MoOF₃ [Cm, #8] / r2SCAN+U+rVV10 / distance between the nearest molybdenum and oxygen atoms 1.74 Å / distance between the nearest molybdenum and fluorine atoms 1.84 Å